crystal  space group  theory  atomic volume [Å³/atom]
NbTlO$_{3}$  No. 14  r²SCAN+rVV10  15